Computed values

Within r2SCAN meta-GGA, AlN:O (P63mc, [O] = 1.3×10²¹ cm⁻³, 2.78% of N sites) (periodic array of neutral dopants, at the undoped r2SCAN lattice, no spin-orbit coupling) (remark: not checked against measurements) is found to have a number of conduction-band electrons per donor of 1.

Within HSE06 hybrid DFT, Ti on Hf's site next to interstitial H in HfO2 in Pca21 (charge -3, spin 1, about C1 symmetry, nucleus: Hf with 7 O at 2.06 to 2.23 Å, 3.37 Å from the atom with the most spin) (remark: hardly checked against measurements for such a metal; the electron may be partly the host's own; the isotropic part lacks core polarization) is found to have an A_iso(¹⁷⁷Hf) of 3.11 MHz and a ¹⁷⁷Hf anisotropic hyperfine parameter b (A∥ = a + 2b) of 0.11 MHz.

A pair made of a substitutional Al impurity at the Si site and a substitutional B impurity at the Si site in Si2N2O in Cmc21 (in its lowest form at each charge) was studied in HSE06 hybrid DFT (remark: not checked against measurements), where its Ω_rel at q = 0 equals -2.0 Å^3.

Within DD-r²SCAN, a substitutional Mn impurity at the Ti site in anatase TiO2 (net spin 3 μB at charge 0 and 4 μB at charge -1) is found to have a charge-state transition level (0/-1) referenced to the VBM of 2.48 eV and a charge-state transition level (0/-1) under the CBM of 1.49 eV.

Within RPBE on r²SCAN geometries, Rh diffusion via vacancies in NbSi2 in P6222 (on Nb's site, paired with a vacancy of Nb) (remark: the same calculation in r2SCAN missed its lab check; an upper bound) is found to have an E_a for diffusion at constant c_v of 4.35 eV.

Within HSE06 hybrid DFT, interstitial Zn in cubic BAs in F-43m (in the lowest form on its migration path) (remark: not checked against measurements) is found to have a relaxation volume (charge state +2, electron reservoir at the VBM) of 16.3 Å^3 and a trace of the relaxation volume tensor for q = +2, E_F at the CBM of 14.2 Å^3.

Within r²SCAN on r²SCAN+rVV10 geometries, a C atom (in C3H9Si; bonded to 3 H and Si; one of 3 alike) of the adsorbed product of the step O-H* + SiMe3(NMe2) → O-SiMe3* + HNMe2 on hydroxylated wurtzite ZnO(10-10) bearing terminal OH, bridging OH and H2O at 3.0, 3.0 and 3.0 per nm² respectively (coverage 0.75 per nm²) (remark: the product may have lower forms) is found to have a Bader atomic charge q(C) in the electronic ground state of -0.73 e, a q_Bader(C) with the core hole (hole charge included) of -1.38 e, a number of electrons gained by the adsorbate on core-hole formation from Bader analysis, which overestimates the charge transfer of 0.09 and an initial-state C 1s CLS range over like atoms (max − min) of 0.08 eV.

Within r²SCAN+rVV10, the etch step (*N)SiF3 + HF(g) + HF(g) → *NH + HF(g) + SiF4(g) (HF breaking the last Si-N back bond, with a second HF as the proton's relay; once the site has reacted with 2 HF) on amorphous Si3N4 with 4.3 NH2 and 4.3 NH per nm² (at the Si that starts bonded to F at 1.57, F at 1.58, F at 1.59 and N at 1.68 Å, whose 1.68 Å bond breaks, 1.16 nm² cell) (remark: one patch of a glass that a learned potential made; one site of one small amorphous model; the reference surface relaxed to a lower form; the saddle covers only a later part of the step; the surface is metastable, as it has a lower form) is found to have a calculated band gap of the thin slab at the transition state, including surface states of 4.10 eV.

An O atom (neighbours Ga at 1.85 Å (which has 4 O), Ga at 1.95 Å (5 O), Zn at 2.10 Å (4 O), In at 2.24 Å (5 O); 2.92 Å from the defect) at an O vacancy (charge +2; the missing O was bonded to 2 In and 1 Ga; nearest metals In at 2.6 Å, In at 2.6 Å, Zn at 2.8 Å, In at 2.9 Å and Ga at 3.1 Å) in a-InGaZnO4 (cooling rate 270 K/ps) was studied in r²SCAN with a full core hole (remark: such values missed their lab check; a learned potential made the glass), where its O K-edge XANES onset shift (same atom, with defect minus without) equals 0.40 eV and its ΔE_centroid (O K-edge XAS, relative to the same atom without the defect) equals 0.47 eV.

Within HSE06-D3(BJ)//r²SCAN+rVV10, the etch step (*Ge)(*GeH)GeCl2 + HCl(g) → (*GeH)GeCl3 + *GeH (HCl breaking the Ge-Ge back bond; once the site has reacted with 1 HCl) on H/Ge(110) at a coverage of one H on every top-layer Ge atom (1.36 nm² cell) (remark: its k-points omit Γ, so the gap may be too wide) is found to have a calculated E_g of the thin slab before reaction, surface states included of 2.11 eV, a position of the slab's highest filled level prior to reaction, with the vacuum level set to zero of -5.55 eV, a LUMO level of the slab before the etch step (E_vac = 0) of -3.44 eV and a calculated thin-slab band gap including surface states with the products adsorbed of 2.24 eV.

polar Pca2₁ ZrO2 with cation-site fractions of 3.12% Mg and 6.25% Nb (stress-free, one quasi-random Zr29Nb2MgO64 cell, lowest unconstrained path found for polarization reversal in 32 formula units) was studied in DFT-LDA (remark: not checked against measurements), where its switching barrier E_b equals 28.4 meV per formula unit.

Within binary-encounter-Bethe (BEB) theory on G0W0 levels//ωB97X-D3(BJ), gaseous Ge(OEt)4 (name: tetraethoxygermane) (remark: not checked against measurements) is found to have a Maxwell-averaged electron ionisation rate coefficient ⟨σv⟩ at T_e = 2 eV of 5.1e-16 m³/s, a Maxwell-averaged electron ionisation rate coefficient ⟨σv⟩ at T_e = 3 eV of 4.9e-15 m³/s, a Maxwell-averaged electron ionisation rate coefficient ⟨σv⟩ at T_e = 5 eV of 3.7e-14 m³/s and a Maxwell-averaged electron ionisation rate coefficient ⟨σv⟩ at T_e = 10 eV of 2.1e-13 m³/s.